{"compound": "amorphous InGaZnO4 of low density (4.75 g/cm³)", "system": "Zn atom (bonded to 3 O at 1.82 to 2.02 Å), defect-free, quenched sample 8", "method": "HSE06 on r2SCAN geometries", "remark": "such values missed their lab check; a learned potential made the glass", "⁶⁷Zn NQCC (C_Q) [MHz]": 55.1}